Calculated properties

r2SCAN meta-GGA gives ScZr2Ga (space group P4/mmm) a shear modulus μ of 43 GPa and a Young modulus of 110 GPa. r2SCAN+rVV10 gives InVO4 (space group P-1) a shear modulus μ of 34 GPa and a Young modulus of 86 GPa. r2SCAN+rVV10 gives RbHfON (space group Pbca) a shear modulus μ of 25 GPa and a Young modulus of 64 GPa. r2SCAN+rVV10 predicts that Sn2AsTe (space group P2/m) has a shear modulus μ of 14 GPa and a Young modulus of 37 GPa. r2SCAN meta-GGA predicts that HfZrBeGe3Se (space group P4/nmm) has a shear modulus μ of 82 GPa and a Young modulus of 201 GPa. r2SCAN meta-GGA gives Sr8NiFe6RhO24 (space group Pm-3m) a shear modulus μ of 93 GPa and a Young modulus of 234 GPa. r2SCAN meta-GGA predicts that MnGaN2 (space group I-42d) has a shear modulus μ of 59 GPa and a Young modulus of 158 GPa. r2SCAN meta-GGA gives Ti3IrO (space group Cmcm) a shear modulus μ of 95 GPa and a Young modulus of 248 GPa. r2SCAN+U gives SrMg6Al6Ti2O20 (space group R-3) a shear modulus μ of 99 GPa and a Young modulus of 249 GPa. r2SCAN meta-GGA gives MgInAs (space group P21/m) a shear modulus μ of 26 GPa and a Young modulus of 64 GPa. GGA-PBEsol gives Zr7ReN8 (space group Fm-3m) a shear modulus μ of 162 GPa and a Young modulus of 409 GPa. r2SCAN meta-GGA gives Li3SrMnN3 (space group R-3) a shear modulus μ of 65 GPa and a Young modulus of 155 GPa.